PdSbTe (space group P213, no. 198), 121Sb Mössbauer spectrum / r²SCAN / Sb isomer shift relative to InSb -2.42 mm/s / Sb Mössbauer quadrupole coupling constant e²qQ -9.34 mm/s / Vzz(Sb) 21.3 ×10²¹ V/m² / Sb quadrupolar asymmetry parameter ηQ 0.00
ZrRhCu (space group Cmcm, no. 63) / r²SCAN / 4d orbital population per Zr atom (occupied states) 2.9 / Zr 4d-band center vs. EF (occupied states) -2.54 eV / 4d orbital population per Rh atom (occupied states) 8.4 / Rh 4d-band center vs. EF (occupied states) -2.93 eV / 3d orbital population per Cu atom (occupied states) 9.7 / Cu 3d-band center vs. EF (occupied states) -2.99 eV